First-principles data

HfTiO4 in I41md, (110) surface, 9.4 Å film by optB88-vdW (remark: doubtful: it includes the strain energy of another functional's geometry) -> surface energy γ 1.24 J m⁻²
HgZnSSe in P3m1, (11-20) surface, 10.1 Å film by MACE-MPA-0 (machine-learned potential) -> surface energy γ 0.13 J m⁻²
AuCoAs2 in P-3m1, (10-10) surface, 10.0 Å film by GGA-PBE -> surface energy γ 0.52 J m⁻²
manganese vanadium oxide (MnVO4) in Pmn21, (100) facet, thickness t = 5.7 Å by WC (remark: doubtful: it includes the strain energy of another functional's geometry) -> surface energy γ 0.92 J m⁻²
indium copper oxide (InCu3O2) in R-3m, (0001) facet, thickness t = 9.8 Å by GGA-PBEsol (remark: doubtful: it includes the strain energy of another functional's geometry) -> surface energy γ 0.25 J m⁻²
altaite (PbTe), (001) facet, thickness t = 9.7 Å by r²SCAN -> surface energy γ 0.25 J m⁻²
Mo(111) surface, thickness t = 8.1 Å by r²SCAN -> surface energy γ 3.29 J m⁻² [measured: Mo (Im-3m): mean surface energy 1.96 J/m² (solid-vapor, at the melting point)]
Al1 As1 Ga1 N1(11-20) surface in P3m1, thickness t = 3.6 Å by GGA-PBEsol (remark: doubtful: it includes the strain energy of another functional's geometry) -> surface energy γ 0.17 J m⁻²
Zn5SSe3Te in Imm2, (010) surface, 6.0 Å film by GGA-PBE (remark: doubtful: it includes the strain energy of another functional's geometry) -> surface energy γ 0.40 J m⁻²
ruthenium selenide (RuSe2) in Pnnm, (100) facet, thickness t = 9.8 Å by MACE-MPA-0 (machine-learned potential) -> surface energy γ 1.37 J m⁻²
In3Sr intermetallic in P63/mmc, (0001) facet, thickness t = 5.0 Å by PBE+D3(BJ) (remark: doubtful: it includes the strain energy of another functional's geometry) -> surface energy γ 0.70 J m⁻²
Pb3Se2Te in I4/mmm, (110) surface, 9.3 Å film by PET-OMat-S (machine-learned potential) -> surface energy γ 0.18 J m⁻²